Calculated properties

Formula, Space group, Case, Method, Work function φ [eV]
La3GeS2, Immm, "(001) surface, 18.8 Å film", r2SCAN+SOC, 2.1
Mo₃Zr₂Ge₄, P2₁/c, "(100) face, 12.8 Å thick film", PBEsol, 4.5
BiAu₃Mg₂, P4/mmm, "(101) face, 6.3 Å thick film", HSE06, 3.7
Nb3IrPt2, P4/mmm, "(110) surface, 7.9 Å film", r2SCAN, 4.5